{"compound": "hexagonal ZrNbW₂N₄", "space_group": "P-6m2", "system": "(11-20) surface plane, 4.4 Å film", "method": "r2SCAN", "electron work function [eV]": 3.9}
{"compound": "monoclinic InGa₅N₃PAs₂", "space_group": "Cm", "method": "MS-B86bl", "remark": "doubtful: it includes the strain energy of another functional's geometry", "ΔE_mix vs. P31m In₆N₃PAs₂ and P31m Ga₆N₃PAs₂ [meV per atom]": 65.43}
{"compound": "monoclinic RhAu₂Bi₄", "space_group": "C2/m", "system": "neutral Bi vacancy (V_{Bi}) (site 1 of 3), 28-atom cell", "method": "HSE06", "electronic density of states near the Fermi level (within about 0.4 eV) [states/eV per atom]": 0.434}
{"compound": "rhombohedral MnCo₃", "space_group": "R-3m", "system": "(0001) surface plane, 15.8 Å film", "method": "r2SCAN", "remark": "doubtful", "electron work function [eV]": 5.1}
{"compound": "rhombohedral Mn₂Cr₃GaS₈", "space_group": "R-3m", "method": "vdW-DF", "largest local spin magnetic moment μ_spin [μ_B]": 4.222}
{"compound": "trigonal Ba₂SrAl₂SnO₉", "space_group": "P-3m1", "method": "vdW-DF", "remark": "doubtful: it includes the strain energy of another functional's geometry", "ΔE_mix vs. P-3m1 Sr₃Al₂SnO₉ and P-3m1 Ba₃Al₂SnO₉ [meV per atom]": 1.695}
{"compound": "2H-SnS₂", "method": "DD-r2SCANH", "theoretical width of the largest electronic gap close to EF [eV]": 2.605, "theoretical energy gap between occupied and unoccupied states [eV]": 2.605, "measured": "band gap = 2.31 eV"}
{"compound": "tetragonal ordered Zr₀.₈Ti₀.₂C", "space_group": "I4/mmm", "method": "PET-OMat-S (machine-learned potential)", "volume per atom [Å^3/atom]": 13}